Simulation summary

formula, space group, system, theory, result, observed
As, Cmce, "sheet, 5 layers", optB88-vdW, EA 4.39 eV, -
arsenic(III) iodide, R-3, -, LDA, elastic stiffness c33 44.89 GPa; elastic stiffness c44 14.15 GPa; Poisson's ratio (Voigt–Reuss–Hill average) 0.274, -
karrooite (magnesium dititanate), Cmcm, "(001) surface, 15.0 Å thick film", PBEsol, calculated band gap 2.26 eV, bulk MgTi2O5 (Cmcm): band gap 3.6 eV (298 K)
KTl2Bi3S6, C2/m, -, MACE-MPA-0 (machine-learned potential), average volume per atom 28.0 Å3/atom, -